Computed values

We ran DFT-r2SCAN on Co4Al [I4/m] and found that its avg. Bader vol. (Co) is 12.8 Å³ and its avg. Bader vol. (Al) is 5.6 Å³.

We ran DFT-r2SCAN on Bi2 Hf1 Mg1 O6 [P2_1/c] and found that its avg. Bader vol. (Bi) is 17.1 Å³, its avg. Bader vol. (Mg) is 4.8 Å³, its avg. Bader vol. (Hf) is 9.8 Å³ and its avg. Bader vol. (O) is 13.4 Å³.

We ran DFT-r2SCAN on As3 Ca2 P1 Pd4 [P-4m2] and found that its avg. Bader vol. (Ca) is 13.9 Å³, its avg. Bader vol. (Pd) is 19.6 Å³, its avg. Bader vol. (As) is 20.6 Å³ and its avg. Bader vol. (P) is 18.9 Å³.

We ran DFT-r2SCAN on Ruddlesden–Popper Li2SrNb2O7 [I4/mmm] and found that its avg. Bader vol. (Li) is 3.2 Å³, its avg. Bader vol. (Sr) is 15.6 Å³, its avg. Bader vol. (Nb) is 8.8 Å³ and its avg. Bader vol. (O) is 14.5 Å³.

When Ca1 Pt4 Tl1 [F-43m] is calculated with DFT-r2SCAN, the avg. Bader vol. (Ca) is 12.4 Å³, the avg. Bader vol. (Pt) is 19.6 Å³ and the avg. Bader vol. (Tl) is 20.7 Å³.

When Al1 Au4 In2 Sr2 [I4/mmm] is calculated with DFT-r2SCAN, the avg. Bader vol. (Sr) is 19.0 Å³, the avg. Bader vol. (Au) is 30.4 Å³, the avg. Bader vol. (In) is 24.3 Å³ and the avg. Bader vol. (Al) is 8.5 Å³.

We ran DFT-r2SCAN on Al1 Ge1 Li4 Pt2 [P-4m2] and found that its avg. Bader vol. (Li) is 3.2 Å³, its avg. Bader vol. (Pt) is 33.1 Å³, its avg. Bader vol. (Al) is 9.7 Å³ and its avg. Bader vol. (Ge) is 19.5 Å³.

When Pd1 Sn1 Sr2 [Amm2] is calculated with DFT-r2SCAN, the avg. Bader vol. (Sr) is 23.1 Å³, the avg. Bader vol. (Pd) is 38.6 Å³ and the avg. Bader vol. (Sn) is 43.9 Å³.